Computed values

FeSi64 (space group P-43m), (100) surface, ending in 8 Si over FeSi8, from the bulk band edges; r²SCAN; EA: 4.4 eV